DFT results

| crystal | space group | functional | result |
|---|---|---|---|
| BiZr$_3$Te | P2$_1$/m | r²SCAN | net moment 0.00 μB per atom |
| MnAu$_3$Br$_6$O$_{18}$ | P$\bar{1}$ | HSE06 | computed least direct gap 1.51 eV |
| InSbTe$_4$ | Cmc2$_1$ | HSE06 | computed band gap 0.48 eV |
| CuTi$_4$O$_2$ | P$\bar{3}$m1 | r²SCAN | shear modulus 94 GPa; Young's modulus 239 GPa |